DFT results

[r²SCAN+rVV10] H-terminated Ge(100)-(2×1) (one H per dimer atom), gain peak (mostly the antisymmetric deformation of CH3 bonded to N) in the infrared difference spectrum (after less before, reacting groups only, field normal to the surface, 20 cm-1 line width) of the step Ge-H* + Hf(NMe2)4 → Ge-Hf(NMe2)3* + HNMe2, 1.3 nm² cell (remark: not checked against measurements; the product may have lower forms): infrared intensity gained (per cell, as that of one line of the same height) = 3.7 km/mol
[r²SCAN+rVV10] OH-terminated α-cristobalite SiO2(101) with 4.9 single Si-OH groups per nm², gain peak (mostly the symmetric C-H stretch of CH3 bonded to N) in the infrared difference spectrum (after less before, reacting groups only, field normal to the surface, 20 cm-1 line width) of the step O-Mo(NMe2)3* → O-MoH(NMe2)2* + MeN=CH2 (earlier: Mo(NMe2)4 binds at O-H and loses NMe2 as HNMe2), 1.6 nm² cell (remark: not checked against measurements; the product may have lower forms): infrared intensity gained (per cell, as that of one line of the same height) = 60 km/mol